Computed values

| Compound | System | Theory | Remark | ¹⁷O quadrupole coupling constant (C_Q) [MHz] |
|---|---|---|---|---|
| amorphous form of InGaZnO$_4$ | O atom (bonded to 2 In, 1 Ga and 1 Zn; 3.84 Å from the defect) at interstitial H (charge +1; as a hydroxyl; nearest metals Ga at 2.4 Å, Zn at 2.5 Å, In at 2.7 Å, Ga at 2.8 Å and In at 3.1 Å) | LAK on r2SCAN geometries | such values missed their lab check; a learned potential made the glass | -3.21 |